DFT results

At the PBE0-D3(BJ)/SMD//B3LYP-D4 level, the oxidative attack of H2O2 on the Ge–Ge bond of the SiGe model cluster Ge(SiH3)2(OH)-GeH3 in aqueous solution (+3 explicit H2O, 1 M etchant, 1-step oxidation) (remark: this method missed its lab check) shows a ΔG‡ (separated-reactant reference), 2 Ge-O bonds form while Ge-Ge and O-O break, 25 °C of 138.1 kJ/mol.
At the r2SCAN-D4/SMD//B3LYP-D4 level, aqueous silicon–hydrogen bond oxidation in the Si(SiH3)3–H cluster model of Si with peracetic acid as the oxidizing agent (+3 explicit H2O, 1 M etchant, 1-step oxidation) (remark: this method missed its lab check) shows a ΔG_TS relative to separated reactants, Si-O formation, H-O formation, Si-H scission, O-O scission and H transfer, 25 °C of 95.1 kJ/mol.
At the ωB97M-V/C-PCM//B3LYP-D4 level, the cleavage of the Ta–O bond by aqueous OH⁻ in the TaO(OH)2-OTaO(OH)2 cluster model of Ta2O5 (reactants plus 2 explicit H2O, etchant conc. 1 M, hydrolysis route) (remark: this method missed its lab check; in ωB97M-V/SMD it lies below a neighboring minimum, so is no barrier from that side; includes the metal's uptake of water; the metal may hold too few waters; forms with a further bridge, which can be much lower, were left out) shows a relative free energy of the transition state with respect to the separated reactants, Ta-O scission and H transfer at 25 °C of -115.0 kJ/mol.
According to ωB97M-V/SMD//B3LYP-D4, the aqueous cleavage of the Ti-N bond of Ti(OH)3-NHTi(OH)3 (a cluster model of the oxidised surface of a nitride of Ti) by water (helped by NH3) (reactants plus 3 explicit H2O, etchant conc. 1 M, hydrolysis route) (remark: this method missed its lab check; includes the metal's uptake of water; the metal may hold too few waters; forms with a further bridge, which can be much lower, were left out) has a G(TS) − ΣG(isolated reactants) for Ti–N bond cleavage at 25 °C of -20.4 kJ/mol.
At the r2SCAN-D4/SMD//B3LYP-D4 level, the oxidation of the Si-Si bond in the silicon cluster model Si(SiH3)F2-SiH3 by H2O2 in aqueous solution (c(etchant) = 1 mol dm⁻³, one-step oxidation, no extra explicit water molecules) (remark: this method missed its lab check; a closed shell was kept, though an open one is lower) shows a TS free energy vs. isolated reactants (2 new Si-O bonds, Si-Si and O-O cleaved, H transfer) at 25 °C of 64.9 kJ/mol.
According to r2SCAN-D4/SMD//B3LYP-D4, the aqueous cleavage of the W-O bond of WO2(OH)-OWO2OH (a cluster model of WO3) by acid hydrolysis with H3O⁺ (1 further explicit water, etchant at 1 mol/L, hydrolysis) (remark: this method missed its lab check; in ωB97M-V/SMD it lies below a neighboring minimum, so is no barrier from that side; includes the metal's uptake of water; the metal may hold too few waters; with so few waters the separated reactants lie too high, so the etchant seems too reactive; forms with a further bridge, which can be much lower, were left out) has a G(TS) − ΣG(isolated reactants) for W–O bond cleavage at 25 °C of 46.3 kJ/mol.
According to r2SCAN-D4/SMD//B3LYP-D4, the aqueous cleavage of the Sn-O bond of Sn(CH3)2(OH)-OSn(OH)2CH3 (a cluster model of a tin-oxo resist) by water (hydrolysis in pure water, 3 additional explicit water molecules) (remark: this method missed its lab check; no saddle was found, so a constrained structure stands in for it; includes the metal's uptake of water; the metal may hold too few waters; forms with a further bridge, which can be much lower, were left out) has a G(TS) − ΣG(isolated reactants) for Sn–O bond cleavage at 25 °C of 16.4 kJ/mol.
According to r2SCAN-D4/SMD//B3LYP-D4, the aqueous cleavage of the Zn-O bond of Zn(OH)(H2O)2-OIn(OH)2(H2O) (a cluster model of an oxide of In, Ga, Zn or Sn, such as IGZO or ITO) by acid hydrolysis with H3O⁺ (reactants plus 3 explicit H2O, etchant conc. 1 M, hydrolysis route) (remark: this method missed its lab check; includes the metal's uptake of water; the metal may hold too few waters; forms with a further bridge, which can be much lower, were left out) has a G(TS) − ΣG(isolated reactants) for Zn–O bond cleavage at 25 °C of -35.5 kJ/mol.
At the PBE0-D3(BJ)/SMD//B3LYP-D4 level, the aqueous cleavage of the Ge-Si bond of GeH2(OH)-SiH3 (a cluster model of SiGe) by HF with H3O⁺ (3 further explicit waters, etchant at 1 mol/L, its parts already together, direct path with no adduct) (remark: this method missed its lab check) shows a G_rel of the TS (Ge–F formation + Ge–Si scission + 3 H transfers, 25 °C, zero at isolated reactants) of 165.8 kJ/mol and a product-complex free energy at 25 °C, referenced to the free reactants of -4.1 kJ/mol.
According to r2SCAN-D4/SMD//B3LYP-D4, the aqueous cleavage of the Zn-Te bond of Zn(OH)(H2O)2-TeH (a cluster model of ZnTe) by water (3 further explicit waters, in pure water, hydrolysis) (remark: this method missed its lab check; the vibrations don't confirm a saddle; includes the metal's uptake of water; the metal may hold too few waters) has a G(TS) − ΣG(isolated reactants) for Zn–Te bond cleavage at 25 °C of 33.9 kJ/mol.
According to LC-ωPBE-D3(BJ)/SMD//B3LYP-D4, H3O⁺-assisted hydrolysis of the Zr–N bond of Zr(OH)3-NH2 (a model cluster for the oxidized zirconium nitride surface) in water (reactants plus 3 explicit H2O, etchant conc. 1 M, hydrolysis route) (remark: this method missed its lab check; includes the metal's uptake of water; the metal may hold too few waters) has a relative free energy of the transition state with respect to the separated reactants, Zr-N scission and H transfer at 25 °C of -67.9 kJ/mol and a product-complex free energy at 25 °C, referenced to the free reactants of -129.2 kJ/mol.
At the PBE0-D3(BJ)/SMD//B3LYP-D4 level, the wet-chemical oxidation of silicon by an aqueous HCl/H2O2 mixture as modeled at the Si-Si bond of the SiH(SiH3)2-SiH3 cluster (3 more explicit waters, c(etchant) = 1 mol/L, etchant preassembled, oxidation in one step) (remark: this method missed its lab check) shows a ΔG‡ relative to separated reactants for 2 Si-O bonds forming, Si-Si bond breaking, O-O bond breaking and 2 H transfers, 25 °C of 128.1 kJ/mol.